DFT results

According to LDA, monoclinic Sn4S5Se3 [Pm, No. 6] (Pm ordering, 46% unlike pairs) (remark: doubtful: it includes the strain energy of another functional's geometry) has an energy relative to the Pm ordering with 50% unlike pairs of 0.947 meV atom⁻¹.
According to LDA, monoclinic In2SeS [Pm, No. 6] (Pm ordering, 56% unlike pairs) (remark: doubtful: it includes the strain energy of another functional's geometry) has an energy relative to the Pm ordering with 50% unlike pairs of -1.027 meV atom⁻¹.